Simulation summary

α-cristobalite SiO2(101) with 4.9 single silanols per nm², reaction O-H* + SiPh(OMe)3 → O-Si(OMe)3* + C6H6 (first ligand exchange), 1.63 nm² cell
functional: transition-state theory on HSE06-D3(BJ)//r²SCAN+rVV10
remark: r2SCAN+rVV10 missed its lab check on barriers
log10 of the rate constant in s⁻¹ from the adsorbed state at 100 °C: -9.7
log10 of the rate constant in s⁻¹ from the adsorbed state at 200 °C: -5.0
log10 of the rate constant in s⁻¹ from the adsorbed state at 300 °C: -1.9
log10 of the rate constant in s⁻¹ from the adsorbed state at 400 °C: 0.3

H-covered Si(110) with one adatom bound to each topmost Si, etch step (*Si)(*SiH)2SiH + HF(g) + NH3(g) → (*Si)(*SiH)2SiF + H2(g) + NH3(g) (HF replacing H, with NH3 as the proton's relay), cell area 1.25 nm²
functional: transition-state theory on HSE06-D3(BJ)//r²SCAN+rVV10
remark: r2SCAN+rVV10 missed its lab check on barriers
log10 of the rate constant in s⁻¹ for reaction from the adsorbed state at 25 °C: -4.5
log10 of the rate constant in s⁻¹ for reaction from the adsorbed state at 250 °C: 2.0
log10 of the rate constant in s⁻¹ for reaction from the adsorbed state at 600 °C: 5.5

Si0.5Ge0.5(100)-(2×1), with one H on each dimer atom, etch step (*Ge)(*GeH)(*Si)SiF + HF(g) + H2O(g) → (*Ge)(*GeH)SiF2 + *SiH + H2O(g) (HF breaking the Si-Si back bond, with H2O as the proton's relay), at the Si that starts bonded to F at 1.61, Si at 2.36, Ge at 2.40 and Ge at 2.46 Å, whose 2.36 Å bond breaks, 1.22 nm² cell
functional: transition-state theory on HSE06-D3(BJ)//r²SCAN+rVV10
remark: r2SCAN+rVV10 missed its lab check on barriers; one random arrangement of the alloy
log10 of the rate constant in s⁻¹ for reaction from the adsorbed state at 25 °C: -9.4
log10 of the rate constant in s⁻¹ for reaction from the adsorbed state at 250 °C: -0.7
log10 of the rate constant in s⁻¹ for reaction from the adsorbed state at 600 °C: 3.9

(0001) surface of β-Si3N4 covered by 6.0 NH2 and 6.0 NH per nm², reaction N-H* + N-SiH2I* → (N)2SiH2* + HI (later ligand exchange; following N-H* + SiH2I2 → N-SiH2I* + HI; the grafted Si is bonded to one NH of the surface), 1.50 nm² supercell
functional: transition-state theory on ωB97M-V//r²SCAN+rVV10
remark: r2SCAN+rVV10 missed its lab check on barriers; the products lie above the transition state
log10 k (k in s⁻¹) at 100 °C: 2.5
log10 k (k in s⁻¹) at 200 °C: 4.4
log10 k (k in s⁻¹) at 300 °C: 5.6
log10 k (k in s⁻¹) at 400 °C: 6.5